First-principles data

- alpha-quartz SiO2, C atom occupying an O lattice site, charge -1, spin 1/2, about C1 symmetry, nucleus: O with 2 Si at 1.59 to 1.64 Å, 2.81 Å from the atom with the most spin: hybrid DFT (HSE06) isotropic hyperfine interaction with the oxygen-17 nucleus -5.89 MHz, anisotropic part b of the ¹⁷O hyperfine interaction (A∥ = a_iso + 2b) -1.17 MHz, ¹⁷O quadrupolar coupling constant C_Q -5.23 MHz, η_EFG 0.30, local spin population from Voronoi analysis 0.007 electrons, s contribution to the site's PAW-sphere spin magnetisation 0.001 electrons
- W_2 on clean monoclinic HfO2(-111), energetically preferred flat adsorption geometry: r2SCAN+rVV10 min. d(W–W), intracluster 2.17 angstrom, shortest adsorbate–O(surface) distance 2.01 angstrom, Q_Bader of the cluster 0.46 e, cluster-projected net spin moment, Hirshfeld scheme 0.0 μ_B, adhesion energy from a single-point free-cluster reference at the supported geometry (positive if bound) 3.94 eV
- initially bare Cu(111), after adding 9.1 Cl per nm², one impact of a neutral 50 eV Ar atom, incident along the normal, aimed at a point 0.1 Å from the middle of the widest gap between the top atoms, on a line that passes 0.09 Å from Cu 0.5 Å below the top and 1.39 Å from Cu 2.5 Å below the top, slab at 0 K: r2SCAN molecular dynamics (remark: not checked against measurements; the pseudopotentials make the closest collision's repulsion too high; one trajectory, not a mean) final translational energy E_f of scattered Ar 5.20 eV, fraction of incident energy retained by the reflected Ar 10.4 %, θ_out of reflected Ar w.r.t. the surface normal 4 degrees, angular deflection of the scattered argon from its initial direction 176 degrees
- dissociation of adsorbed CH2 into adsorbed CH and H on the Hf/N-terminated HfN(100) surface: RPBE//rev-vdW-DF2 (remark: the program warned about an electronic state) activation energy from the adsorbed reactant 1.83 eV
- *MoOI → *MoI + *O over Mo(111): rev-vdW-DF2 (remark: this method puts whole depositions too far uphill) ΔE_rxn (species adsorbed separately) 0.25 eV
- a-TiO2 (4.1 OH/nm²), reaction [C4H9S]* + MoCl5 → Cl* + [C4H9S]MoCl4 at a full inhibitor layer of butanethiol (bound by BuSH + OH* → C4H9S* + H2O; 2.7 per nm²), less one molecule per cell,, in-plane cell area 1.46 nm², pressure of the gas 10 Pa: transition-state theory on rev-vdW-DF2//r2SCAN+rVV10 (remark: not checked against measurements; from a constrained structure, not a true saddle; one patch of a glass that a learned potential made; the products lie above the transition state; with estimated vibrations) Arrhenius activation energy referenced to the adsorbed state at 400 °C 0.39 eV, common logarithm of the forward reaction rate coefficient (per second, from the adsorbed state) at 400 °C 10.3, log10 of the reaction probability per impingement at T = 400 °C 0.0
- amorphous In-Ga-O with In:Ga = 1:2, O atom (bonded to 3 Ga; to 1 In and 2 Ga without the defect; 2.89 Å from the defect) at an O vacancy (charge 0; the missing O was bonded to 1 In and 2 Ga; nearest metals Ga at 1.4 Å, Ga at 2.0 Å, In at 2.1 Å, Ga at 3.4 Å and Ga at 3.4 Å): DFT (r2SCAN) (remark: such values missed their lab check; a learned potential made the glass) ¹⁷O quadrupole coupling C_Q (eQV_zz/h) 6.40 MHz, quadrupolar asymmetry 0.69
- amorphous carbon-doped silicon oxide (SiCOH) with a methyl/Si molar ratio of one third (represented by Si30C10O55H30), reaction Si-CH3 + H2O → Si-OH + CH4 of one molecule with one Si-CH3 bond, activated complex formed at one 1.83 Å bond taken as typical, where the attacked silicon bonds to 3 O and 1 C and the departing carbon to 3 H and 1 Si, making angles of 110°, 111° and 111° with the bond: r2SCAN+rVV10 (remark: the glass is a bond-switching model) partial-Hessian imaginary frequency (remaining host atoms fixed) 1102 cm⁻¹, interatomic distance from the attacked Si center to the leaving-group C 2.16 angstrom, r(Si_attacked–O_molecule) 1.85 angstrom, separation of the migrating hydrogen from the molecule-derived oxygen 1.26 angstrom, distance of the transferred hydrogen atom from the leaving carbon atom 1.35 angstrom
- bare TiN(100), reaction Mo(PhEt)2 → C16H19Mo* + H* (by C-H scission, on the surface's metal atoms; Mo(PhEt)2 = bis(ethylbenzene)molybdenum) at a full inhibitor layer of pyridine (bound by pyridine → C5H4N* + ½ H2; 4.5 per nm²), less one molecule per cell,, 1.78 nm² cell, gas at 10 Pa: transition-state theory on r2SCAN+rVV10 (remark: not checked against measurements; a structure isn't fully relaxed; an unconfirmed saddle; assumes that the H is carried off; other bonds change too; with estimated vibrations) log10(net TOF / s⁻¹) at 150 °C, without competing reactions -18.2, log10(net TOF / s⁻¹) at 250 °C, without competing reactions -15.1, log10(net TOF / s⁻¹) at 350 °C, without competing reactions -12.9
- polar o-Hf0.5Zr0.5O2 with 6.25% of the cations replaced by Gd and 1.56% of the O sites left vacant as compensation, mechanically free, single Hf15Zr15Gd2O63 SQS, monodomain, long axis as 1, polarization as 3, sign of P taken from the fluorite reference: hybrid DFT (HSE06) (remark: not checked against measurements) piezoelectric stress coefficient e33 -1.27 C/m2, piezoelectric stress coefficient e31 -1.67 C/m2, piezoelectric stress coefficient e32 -1.53 C/m2, piezoelectric stress coefficient e15 -0.28 C/m2, piezoelectric stress coefficient e24 0.56 C/m2
- rock salt GaN with In on 16.7% of the cation sites, stress-free, one quasi-random Ga40In8N48 cell: DFT (PBEsol) (remark: the same calculation in r2SCAN+rVV10 missed its lab check) relative energy with respect to the wurtzite phase 798.8 meV per formula unit
- O interstitial in amorphous In-Ga-Zn-O (In:Ga:Zn = 10:1:1), at a site where it rests at charge 0 as a peroxide ion, with O bonded to Ga at 1.86 Å, In at 2.40 Å, and O bonded to Zn at 2.19 Å, In at 2.20 Å, In at 2.22 Å: HISS (remark: a learned potential made the glass; not checked against measurements, and a related check on crystals missed; a single hole may be bound too weakly; one site in one model) acceptor level (−1/0) below E_c 1.55 eV, double acceptor level (−2/−1) below E_c 1.13 eV, acceptor level (−1/0) above E_v 1.62 eV, double acceptor level (−2/−1) above E_v 2.03 eV
- non-crystalline In–Ga–Zn oxide with [In]:[Ga]:[Zn] = 1:3:2, O atom (neighbours Ga at 1.89 Å (which has 3 O), Zn at 2.02 Å (4 O), Zn at 2.04 Å (4 O), In at 2.26 Å (6 O); 2.75 Å from the defect) at interstitial H (charge -1; as H on metal; nearest metals Ga at 1.6 Å, Ga at 2.5 Å, Zn at 2.8 Å, Zn at 2.9 Å and Zn at 3.4 Å): r2SCAN ΔSCF (remark: not checked against measurements; a learned potential made the glass; usually not the lowest form at this charge; includes a lasting rearrangement of the glass; without the cell's charged background, about 0.2 eV higher per unit of positive charge) O 1s chemical shift in binding energy, referenced to the average of all O sites in the defect-free film -0.04 eV
- 4H-SiC (P63mc) doped with gallium to 1.0×10²¹ cm⁻³ (2.08% of the carbon sites), dopants: neutral and periodic, site: hexagonal, neighbors: 4 Si, lattice: undoped r2SCAN, site symmetry: 3m, SOC: off: TASK on r2SCAN geometries (remark: not checked against measurements; another form is close in energy, and other methods may prefer it; the valence band edge is ill-defined) calculated mean energy of the lowest minority-spin Ga p level in the gap (above the valence band edge) 0.78 eV, calculated bottom of the lowest minority-spin Ga p level in the gap (above the valence band edge) 0.76 eV, calculated top of the lowest minority-spin Ga p level in the gap (above the valence band edge) 0.80 eV, filling of the lowest minority-spin Ga p level in the gap 100 %, share on Ga of the lowest minority-spin Ga p level in the gap 30 %
- 4H-SiC(0001), with one H on each top Si atom, after adsorbing 1.0 O per nm², 0.98 nm² cell: r2SCAN+rVV10 (remark: on the hexagonally stacked one of this polytype's two terraces) mean Bader charge (added O bonded to 1 H and 1 Si) -1.44 e, mean O-Si bond length (added O bonded to 1 H and 1 Si) 1.645 Å, mean O-H bond length (added O bonded to 1 H and 1 Si) 0.960 Å
- Ir [Fm-3m, No. 225], unsupported (100) film with a thickness of 1.35 nm, made, thickness 7 ML, temperature 300 K, current direction [011], resolved by atomic-sphere weights: DFT (r2SCAN) relative contribution of atomic layer 1 from the top to the ballistic conductance 17.3 %, relative contribution of atomic layer 2 from the top to the ballistic conductance 13.2 %, relative contribution of atomic layer 3 from the top to the ballistic conductance 12.2 %, relative contribution of atomic layer 4 from the top to the ballistic conductance 14.5 %
- C [Fd-3m, No. 227], B-vacancy complex (B_C–V_C), charge 0, spin 1/2, about Cs symmetry, nucleus: B with 3 C at 1.55 Å, part of the defect, 2.69 Å from the atom with the most spin: r2SCAN on HSE06 geometries (remark: may be spin-contaminated) ¹¹B quadrupolar coupling constant C_Q 5.00 MHz, local spin population from Voronoi analysis -0.017 electrons
- the gas-phase reaction Ru(C6H6) + Si(NH2)4 → RuH(NHSi(NH2)3)(C6H6), second reactant: a molecular model of an amino group; surface modeled: silicon nitride: ωB97M-V//ωB97X-D3(BJ) (ωB97X-V for some structures) (remark: not checked against measurements; another of the model's groups binds in the highest saddle, which may lie too low) Δ‡H at 298 K (triplet PES, referenced to separated reactants) 16.7 kJ mol⁻¹
- tetragonal (P42/nmc) ZrO2:Ga with Ga at a cation-site fraction of 6.25% and compensating V_O at an O-site fraction of 1.56%, ε_xx = ε_yy = -2% referred to the polar phase's (001) plane, this phase's own lowest-energy orientation, one SQS realization, Zr30Ga2O63: r2SCAN+rVV10 mean Born dynamical charge of Ga 3.33 e, mean Born dynamical charge of Zr 5.41 e, mean Born dynamical charge of O -2.68 e
- otherwise clean Al0.25Ga0.75N(10-10), reaction Mg(C5H5)2(g) + NH2* → NH(MgC5H5)* + C5H6(g) (exchange with a surface group; the two bonds swap partners) at a surface Ga atom, a neighbouring N bears H, 1.29 nm² cell: RPBE//r2SCAN+rVV10 (remark: not checked against measurements; a higher saddle may lie on the way; one random arrangement of the alloy; the saddle covers only a later part of the step) overall activation energy, largest rise from any state to a later one, with desorption included 1.59 eV
- decomposition of SiH4* to SiH3* + H* over silicon-terminated tetragonal MoSi2(112) with preadsorbed fluorine (14.5 atoms/nm²), slab cell with a surface area of 1.24 nm²: optB88-vdW//rev-vdW-DF2 (remark: not checked against measurements; the surface itself rearranges; the layer rearranges into a higher form than its reference, and a lower one may exist; an adsorbed state may be short-lived; the layer has a lower arrangement that the search missed; may include a further rebuilding of the surface) ΔE_rxn (species adsorbed separately) 0.15 eV
- hydroxylated cubic bixbyite In2O3(111) (initial bridging OH density 3.4 nm⁻²) at an adsorbed HF coverage of 1.1 nm⁻², 1.78 nm² slab cell: r2SCAN+rVV10 (remark: a rebuilt layer, which a real surface needn't reach; from a provisional projection) average O-In back-bond ICOHP before surface modification (bonds that stay intact, surface O that receives 1 added H) -3.93 eV, back-bond strength as mean ICOHP after modification, intact O–In bonds of surface O bonded to 1 added H -2.90 eV
- gas-phase dissociative electron attachment e⁻ + GaCl(NMe3) → GaCl⁻ + NMe3: r2SCAN-D4//ωB97X-D3(BJ) (remark: not checked against measurements) thermodynamic threshold energy at 0 K 0.28 eV
- isolated neutral Pd–Os atom pair, lowest state found, V(r)/(Z_1Z_2e²/4πε_0r): scalar-relativistic r2SCAN (remark: not checked against measurements) Coulomb screening function at an internuclear distance of 0.9 Å 0.00732, Coulomb screening function at an internuclear distance of 1 Å 0.00489
- gas-phase dissociative electron attachment e⁻ + AlMe2(OAc) → AlMe(OAc)⁻ + CH3: ωB97M-V//ωB97X-D3(BJ) (remark: not checked against measurements) thermodynamic threshold energy at 0 K 2.85 eV
- non-crystalline In–Ga–Zn oxide with [In]:[Ga]:[Zn] = 2:3:1, In atom (bonded to 6 O; 3.66 Å from the defect) at interstitial H (charge -1; as H on metal; nearest metals Zn at 1.6 Å, Ga at 1.9 Å, Zn at 2.3 Å, Ga at 2.8 Å and Ga at 3.0 Å): HSE06 on r2SCAN geometries (remark: such values missed their lab check, which had only other elements; a learned potential made the glass; usually not the lowest form at this charge; the sign means little, as η is near 1) ¹¹⁵In quadrupole coupling C_Q (eQV_zz/h) 236 MHz
- IrBi2 [P21/c], r2SCAN structure, axes b < a < c: LAK (remark: without dispersion, so weakly bound layers or chains may lie too far apart; its Fermi surface is small, so slight doping could change this greatly) v_F (Fermi-surface average) 4.03 ×10⁵ m/s
- isolated neutral Li–I atom pair, head-on approach along the lowest potential curve found, at the stated c.m. energy: scalar-relativistic LDA (remark: not checked against measurements) classical turning point at 1 eV 1.595 angstrom, classical turning point at 3 eV 1.512 angstrom, classical turning point at 10 eV 1.324 angstrom, classical turning point at 30 eV 1.058 angstrom, classical turning point at 100 eV 0.768 angstrom, classical turning point at 300 eV 0.545 angstrom
- La-Ta co-doped m-HfO2 (P21/c), 6.25 cat% La and 6.25 cat% Ta, stress-free, Hf28La2Ta2O64 SQS supercell, one configuration: r2SCAN+rVV10 effective coordination of O atoms 3.3, average bond length of O 2.129 angstrom
- Ta in place of Hf paired with N in place of O at the 180° domain wall on (010) in polar orthorhombic (Pca21) HfO2, wall without tetragonal-mode reversal or polar-layer shift, moving with O kept inside its metal tetrahedron, one q = 0 complex per 53 Å² of wall, located at (0, 0, 0) and (0.25, -0.25, 0.25) in the non-polar parent cell, 3-fold O site: r2SCAN on r2SCAN+rVV10 geometries (remark: not checked against measurements) E_a for the wall step through the defect, easier direction 0.075 eV, barrier to the wall stepping through the defect in the less favorable direction 0.279 eV, E_a for domain-wall motion past the defect (overall, easy direction) 0.384 eV, overall energy barrier for the domain wall to pass the defect, harder direction 0.859 eV, ΔE‡ for motion of the undefected domain wall, same area of wall 0.282 eV
- hydrogenated amorphous Si network (H12Si108) in which 10% of the atoms are H, reaction Si-H + HF → Si-F + H2 of one molecule with one Si-H bond, at one 1.49 Å bond picked as typical, with the attacked Si bonded to 2 H and 2 Si, and the leaving H to 1 Si: r2SCAN on r2SCAN+rVV10 geometries (remark: barely checked against measurements; a learned potential made the glass; some cells of the glass have a lower form; probably about 0.2 eV too low, to judge by coupled cluster on molecules) TS energy (relative to the isolated molecule and bare glass) 1.40 eV
- ordered Hf0.5Zr0.5O2 [P-1, No. 2], H atom occupying an O lattice site, ordered alloy, Wyckoff 2i, site environment 1 Hf + 2 Zr + 1 O, d_avg = 2.20 Å, all Δμ = 0 vs. the pure elements: rev-vdW-DF2 with HSE06 band edges (remark: not checked against measurements) defect formation energy E^f for a mid-gap Fermi level 3.85 eV, energetically most favorable charge state, Fermi level halfway between VBM and CBM 1 e